Within ωB97M-V/SMD//B3LYP-D4, H2PO4⁻-mediated W–O bond scission in the WO3 model cluster WO2(OH)-OWO2OH in water (3 further explicit waters, etchant at 1 mol/L, a path on which the metal first binds the new group) (remark: this method missed its lab check; in ωB97M-V/SMD it lies below a neighboring minimum, so is no barrier from that side; includes the metal's uptake of water; the metal may hold too few waters; forms with a further bridge, which can be much lower, were left out) is found to have a Gibbs free energy difference ΔG at 25 °C of transition state 1 (W-O formation accompanied by H transfer) with respect to the sum of the isolated reactants of -26.9 kJ mol⁻¹.